Mg2GeSeBrCl3 (P-3m1) was studied in DFT (r2SCAN), where its mean atomic volume equals 26 Å³/atom.

MgAl2GeP4 (#82) was studied in DFT (r2SCAN), where its mean atomic volume equals 21 Å³/atom.